Calculated properties

Si vacancy near the SiO₂/Si(111) interface, 4.0 Å into the Si from interface 1, at a site bonded to 4 Si
functional: HSE
remark: one site in one model; one charge is only metastable; a nearby site is lower; a lower state of another sort isn't counted; this method missed its lab check
thermodynamic charge-state transition energy (+2/+1) from the top of the silicon valence band: -0.32 eV
separation of the Si conduction-band bottom from the +2/+1 charge-state transition level, E_CBM − ε: 1.45 eV
ε(+2/+1) − E_VBM, a-SiO₂: 3.18 eV
trap level (+2/+1) below E_C of a-SiO₂: 4.30 eV
thermodynamic charge-state transition energy (+1/0) from the top of the silicon valence band: -0.16 eV
separation of the Si conduction-band bottom from the +1/0 charge-state transition level, E_CBM − ε: 1.29 eV

B on Si's site with added H near the interface of Si3N4 on Si(001), 9.3 Å into the Si from interface 1
functional: HSE
remark: one site in one model; one charge is only metastable; this method missed its lab check
thermodynamic charge-state transition energy (0/-1) from the top of the silicon valence band: 1.28 eV

a Si vacancy near the interface of Si2N2O on Si(001), 2.3 Å into the Si from interface 1, at a site bonded to 4 Si
functional: TASK
remark: one site in one model; a nearby site is lower; a lower state of another sort isn't counted; includes a wider rearrangement of the stack; the same calculation in HSE06 missed its lab check
thermodynamic charge-state transition energy (+1/0) from the top of the silicon valence band: 0.38 eV

interstitial H near the interfaces of the Si(001)/SiO₂/HfO₂ stack, 1.3 Å deep in a-HfO₂ from interface 3, the 2nd SiO₂/HfO₂ interface, bonded to 1 O at q = +1, to 2 Hf at q = -1
functional: r²SCAN
remark: one site in one model; includes a wider rearrangement of the stack; not converged with the cell's size; the same calculation in HSE06 missed its lab check
thermodynamic charge-state transition energy (+1/-1) from the top of the silicon valence band: 0.12 eV

a Si vacancy near the interface of Al2O3 on Si(001), 4.6 Å into the Si from interface 2, the lower (001) face of Si against Al2O3, at a site bonded to 4 Si
functional: TASK
remark: one site in one model; a nearby site is lower; a lower state of another sort isn't counted; the same calculation in HSE06 missed its lab check
thermodynamic charge-state transition energy (0/-1) from the top of the silicon valence band: 0.78 eV

P on Si's site with added H near the interface of Si4O5N2 on Si(001), 3.5 Å into the Si from interface 1
functional: HSE
remark: one site in one model; a metastable level; its depth differs with its charge; this method missed its lab check
thermodynamic charge-state transition energy (+2/+1) from the top of the silicon valence band: 0.73 eV

O-vacancy center plus extra S in the near-interface region of the HfO₂/Si(001) structure, a-HfO₂, 0.3 Å from interface 1 = upper Si(001) surface in contact with HfO₂
functional: HISS
remark: one site in one model; includes a wider rearrangement of the stack; the same calculation in HSE06 missed its lab check
thermodynamic charge-state transition energy (+2/0) from the top of the silicon valence band: 0.83 eV

interstitial H near the interfaces of the Si(001)/SiO₂/ZrO₂ stack, interface 2 (first one between SiO₂ and ZrO₂), 0.7 Å into a-SiO₂, bonded to 1 O (charge +1) or 1 Si (charge -1)
functional: HSE
remark: one site in one model; includes a wider rearrangement of the stack; its depth differs with its charge; this method missed its lab check
thermodynamic charge-state transition energy (+1/-1) from the top of the silicon valence band: 0.38 eV
separation of the Si conduction-band bottom from the +1/-1 charge-state transition level, E_CBM − ε: 0.75 eV
ε(+1/-1) − E_VBM, a-SiO₂: 3.90 eV
trap level (+1/-1) below E_C of a-SiO₂: 3.57 eV
ε(+1/-1) − E_VBM, a-ZrO₂: 3.47 eV
trap level (+1/-1) below E_C of a-ZrO₂: 1.60 eV

interstitial O near the interface of Hf0.5Zr0.5O2/SiO2 on Si(001), 0.7 Å into the amorphous SiO2 from interface 2, the first interface of SiO2 with Hf0.5Zr0.5O2, bonded to 1 Hf + 2 Zr at charge 0, bonded to 1 Hf + 2 Si at charge -2
functional: HISS
remark: one site in one model; one charge is only metastable; the defect moves or rebonds away from this site; its depth differs with its charge; the same calculation in HSE06 missed its lab check
thermodynamic charge-state transition energy (0/-2) from the top of the silicon valence band: -1.13 eV